Computed values

## hexagonal palladium silicide Pd2Si (space group P-62m), 0.2 at.% Pd-rich
RPBE + dilute-defect thermodynamics results
remark: the same calculation in r2SCAN missed its lab check on diffusion in compounds; a lower path may exist; the crystal distorts easily, so it may depend on the cell
effective activation energy at 300 °C of diffusion by the Si vacancy, formation plus migration (in the basal plane): 2.23 eV
effective activation energy at 300 °C of diffusion by the Si antisite-vacancy pair, formation plus migration (in the basal plane): 4.98 eV
effective activation energy at 300 °C of diffusion by the Si interstitial, formation plus migration (in the basal plane): 4.30 eV

## tetragonal tungsten silicide W5Si3 (space group I4/mcm), 0.2 at.% Si-rich
RPBE + dilute-defect thermodynamics results
remark: the same calculation in r2SCAN missed its lab check on diffusion in compounds
effective activation energy at 300 °C of diffusion by the Si vacancy, formation plus migration (along c): 2.22 eV
effective activation energy at 300 °C of diffusion by the W vacancy, formation plus migration (along c): 2.72 eV
effective activation energy at 300 °C of diffusion by the Si interstitial, formation plus migration (along c): 4.58 eV

## orthorhombic rhodium silicide RhSi (space group Pnma), 0.2 at.% Si-rich
RPBE + dilute-defect thermodynamics results
remark: the same calculation in r2SCAN missed its lab check on diffusion in compounds
effective activation energy at 300 °C of diffusion by the Si vacancy, formation plus migration (along a): 4.87 eV

## tetragonal zirconium silicide Zr2Si (space group I4/mcm), 0.2 at.% Si-rich
r2SCAN + dilute-defect thermodynamics results
remark: this method missed its lab check on diffusion in compounds; a lower path may exist
effective activation energy at 300 °C of diffusion by the Si vacancy, formation plus migration (in the basal plane): 9.80 eV
effective activation energy at 300 °C of diffusion by the Si antisite-vacancy pair, formation plus migration (in the basal plane): 4.48 eV
effective activation energy at 300 °C of diffusion by the Zr antisite-vacancy pair, formation plus migration (in the basal plane): 14.83 eV
effective activation energy at 300 °C of diffusion by the divacancy, formation plus migration (in the basal plane): 8.21 eV
effective activation energy at 300 °C of diffusion by the Si interstitial, formation plus migration (in the basal plane): 3.65 eV
effective activation energy at 300 °C of diffusion by the Zr interstitial, formation plus migration (in the basal plane): 7.48 eV

## orthorhombic titanium silicide TiSi2 (space group Fddd), 0.2 at.% Si-rich, lattice parameters ordered a < b < c
r2SCAN + dilute-defect thermodynamics results
remark: this method missed its lab check on diffusion in compounds
effective activation energy at 300 °C of diffusion by the Si vacancy, formation plus migration (along c): 4.28 eV
effective activation energy at 300 °C of diffusion by the Ti vacancy, formation plus migration (along c): 4.30 eV
effective activation energy at 300 °C of diffusion by the Si interstitial, formation plus migration (along c): 1.66 eV
effective activation energy at 300 °C of diffusion by the Ti interstitial, formation plus migration (along c): 6.94 eV

## orthorhombic yttrium silicide YSi (space group Cmcm), 0.2 at.% Y-rich
RPBE + dilute-defect thermodynamics results
remark: the same calculation in r2SCAN missed its lab check on diffusion in compounds
effective activation energy at 300 °C of diffusion by the Si vacancy, formation plus migration (along c): 1.10 eV
effective activation energy at 300 °C of diffusion by the Y vacancy, formation plus migration (along c): 5.61 eV
effective activation energy at 300 °C of diffusion by the Y antisite-vacancy pair, formation plus migration (along c): 2.25 eV
effective activation energy at 300 °C of diffusion by the Y interstitial, formation plus migration (along c): 5.88 eV

## orthorhombic zirconium silicide ZrSi2 (space group Cmcm), 0.2 at.% Zr-rich
r2SCAN + dilute-defect thermodynamics results
remark: this method missed its lab check on diffusion in compounds
effective activation energy at 300 °C of diffusion by the Si vacancy, formation plus migration (along c): 0.37 eV
effective activation energy at 300 °C of diffusion by the Zr antisite-vacancy pair, formation plus migration (along c): 2.03 eV
effective activation energy at 300 °C of diffusion by the Si interstitial, formation plus migration (along c): 4.98 eV

## orthorhombic rhodium silicide Rh2Si (space group Pnma), 0.2 at.% Rh-rich
r2SCAN + dilute-defect thermodynamics results
remark: this method missed its lab check on diffusion in compounds; a lower path may exist
effective activation energy at 300 °C of diffusion by the Si vacancy, formation plus migration (along b): 3.41 eV
effective activation energy at 300 °C of diffusion by the Rh antisite-vacancy pair, formation plus migration (along b): 2.87 eV
effective activation energy at 300 °C of diffusion by the divacancy, formation plus migration (along b): 3.34 eV